Calculated properties

| Compound | Space group | Functional | Bulk modulus [GPa] |
|---|---|---|---|
| tetragonal Cd1 O4 Sn2 Zn1 | P4/mmm, #123 | r2SCAN | 125 |